CdHg4S5 (R3m), -0.8% biaxial strain in the (0001) plane by GGA-PBEsol => energy relative to the unstrained structure 0.973 meV per atom, average in-plane stress (tensile positive) -0.769 GPa
Zn3SSe2 (P3m1), -0.5% uniaxial strain along [1-100] by PET-OMat-S+D3(BJ) (machine-learned potential) => energy relative to the unstrained structure 0.122 meV per atom, uniaxial tensile stress (negative in compression) -0.383 GPa
WSiGe (P3212), -1.5% uniaxial strain along [0001] by GGA-PBEsol => energy relative to the unstrained structure 3.247 meV per atom, uniaxial tensile stress (negative in compression) -4.979 GPa
ZnSiO3 (Ibam), -1% uniaxial strain along [010] by SevenNet-0 (machine-learned potential) (remark: doubtful) => energy relative to the unstrained structure 0.163 meV per atom, uniaxial tensile stress (negative in compression) -0.345 GPa
HfNbCrN3 (P3m1), +1% uniaxial strain along [0001] by SevenNet-l3i5 (machine-learned potential) => energy relative to the unstrained structure 0.330 meV per atom, uniaxial tensile stress (negative in compression) 1.032 GPa
Cd2Sn2SSe3 (R3m), +2% biaxial strain in the (10-10) plane, other dimensions held by LDA => energy relative to the unstrained structure 7.933 meV per atom, average in-plane stress (tensile positive) 2.800 GPa
In5AlP4As2 (P3m1), -2% biaxial strain in the (0001) plane by MACE-MPA-0 (machine-learned potential) => energy relative to the unstrained structure 9.267 meV per atom, average in-plane stress (tensile positive) -2.877 GPa
Cd3In (Immm), -0.8% uniaxial strain along [100] by PET-MAD-S 1.6 (machine-learned potential) => energy relative to the unstrained structure 0.368 meV per atom, uniaxial tensile stress (negative in compression) -0.653 GPa
wurtzite CdO (P63mc), +2% biaxial strain in the (11-20) plane by r²SCAN => energy relative to the unstrained structure 3.100 meV per atom, average in-plane stress (tensile positive) 1.637 GPa
L12 Pd3Sn, +1% uniaxial strain along [111] by GGA-PBE => energy relative to the unstrained structure 0.896 meV per atom, uniaxial tensile stress (negative in compression) 1.732 GPa
Ni3Sn2Bi2 (Cm), -2% biaxial strain in the (010) plane by GGA-PBEsol => energy relative to the unstrained structure 7.502 meV per atom, average in-plane stress (tensile positive) -3.282 GPa
Hg6SeTe5 (P3m1), +3.6% shear strain between [1-100] and [0001] by Stillinger-Weber (force field) => energy relative to the unstrained structure 1.764 meV per atom, shear stress component 0.478 GPa
BiAsSb6Se12 (Pm), -0.5% biaxial strain in the (001) plane by PBE+D3(BJ) => energy relative to the unstrained structure 0.388 meV per atom, average in-plane stress (tensile positive) -0.467 GPa
PdPt3SiGe3 (Pm), -0.8% biaxial strain in the (010) plane by SevenNet-l3i5 (machine-learned potential) => energy relative to the unstrained structure 0.697 meV per atom, average in-plane stress (tensile positive) -0.829 GPa
MgFeO3 (R-3), -1% uniaxial strain along [0001] by PET-OMat-S (machine-learned potential) => energy relative to the unstrained structure 0.546 meV per atom, uniaxial tensile stress (negative in compression) -1.713 GPa
LaAsTe (Pnma), +1.2% biaxial strain in the (001) plane by GGA-PBE => energy relative to the unstrained structure 2.903 meV per atom, average in-plane stress (tensile positive) 1.346 GPa
Zr2Br3Cl5 (P1), +2% biaxial strain in the (001) plane by PBE+D3(BJ) => energy relative to the unstrained structure 1.414 meV per atom, average in-plane stress (tensile positive) 0.444 GPa
wurtzite CdSe, -1.6% biaxial strain in the (0001) plane by GGA-PBEsol => energy relative to the unstrained structure 4.104 meV per atom, average in-plane stress (tensile positive) -1.356 GPa
NbAs (I41md), +2% biaxial strain in the (110) plane, other dimensions held by SCAN => energy relative to the unstrained structure 19.04 meV per atom, average in-plane stress (tensile positive) 7.417 GPa
WO3 (P1), -0.75% biaxial strain in the (001) plane by MACE-MPA-0 (machine-learned potential) (remark: doubtful) => energy relative to the unstrained structure 0.908 meV per atom, average in-plane stress (tensile positive) -1.153 GPa
PtNi3GeSi3 (Pm), +1.5% uniaxial strain along [001] by SevenNet-l3i5 (machine-learned potential) => energy relative to the unstrained structure 0.829 meV per atom, uniaxial tensile stress (negative in compression) 1.329 GPa
BaSrRu2O6 (Amm2), +1.5% biaxial strain in the (100) plane, other dimensions held by MACE-MPA-0 (machine-learned potential) => energy relative to the unstrained structure 5.692 meV per atom, average in-plane stress (tensile positive) 4.493 GPa
Cd2ZnS2Se (P3m1), +3.6% uniaxial strain along [11-20], other dimensions held by SevenNet-0 (machine-learned potential) => energy relative to the unstrained structure 7.640 meV per atom, uniaxial tensile stress (negative in compression) 2.640 GPa
delafossite CuRhO2, +0.75% shear strain between [0001] and [1-100] by GGA-PBEsol => energy relative to the unstrained structure 0.055 meV per atom, shear stress component 0.202 GPa
WMoTe4, sheet, +1% uniaxial strain along a shortest lattice vector by GGA-PBE (remark: doubtful: it includes the strain energy of another functional's geometry) => energy relative to the unstrained structure -2.270 meV per atom
Pb2SSe, 2D sheet, +1% biaxial strain in its plane by GGA-PBE => energy relative to the unstrained structure 1.590 meV per atom, average in-plane stress σ2D (+ tensile, − compressive) 0.534 N/m
Sn2Ge3Si3 (Pm), -2.4% biaxial strain in the (001) plane by PET-OMAD-S (machine-learned potential) => energy relative to the unstrained structure 11.33 meV per atom, average in-plane stress (tensile positive) -3.207 GPa
TiTa (Cmmm), -1.2% uniaxial strain along [100] by EAM (force field) => energy relative to the unstrained structure 0.527 meV per atom, uniaxial tensile stress (negative in compression) -0.778 GPa
SrCaTiO4 (I4mm), -3% biaxial strain in the (001) plane, other dimensions held by SevenNet-0 (machine-learned potential) => energy relative to the unstrained structure 24.64 meV per atom, average in-plane stress (tensile positive) -10.71 GPa
CdHgZn2S4 (P3m1), +3% biaxial strain in the (0001) plane by PET-OMAD-S (machine-learned potential) => energy relative to the unstrained structure 13.04 meV per atom, average in-plane stress (tensile positive) 3.050 GPa
Zn3O4 (Fd-3m), +2.4% biaxial strain in the (111) plane, other dimensions held by RPBE => energy relative to the unstrained structure 11.21 meV per atom, average in-plane stress (tensile positive) 5.989 GPa
AgSnF6 (P-1), +1.5% biaxial strain in the (001) plane by SevenNet-l3i5 (machine-learned potential) (remark: doubtful: it relaxed to a cell whose proportions differ from the given one's by over 8%) => energy relative to the unstrained structure 0.276 meV per atom, average in-plane stress (tensile positive) 0.172 GPa